{"compound": "Sc4N2Se3", "space_group": "C2/m, monoclinic", "system": "O_N center, substituted fraction x = 1/6", "method": "r²SCAN", "lattice constant a [Å]": 12.55, "lattice constant b [Å]": 3.666, "lattice constant c [Å]": 9.540, "mean distance from the doped site to its 4 nearest neighbours [Å]": 2.166, "change in volume per atom [%]": -0.909}
{"compound": "monoclinic LaTaO4", "space_group": "P21/c, monoclinic", "system": "Mo_Ta center, substituted fraction x = 1/4", "method": "r²SCAN", "lattice constant a [Å]": 7.665, "lattice constant b [Å]": 5.555, "lattice constant c [Å]": 7.833, "mean distance from the doped site to its 6 nearest neighbours [Å]": 1.984, "change in volume per atom [%]": -0.382}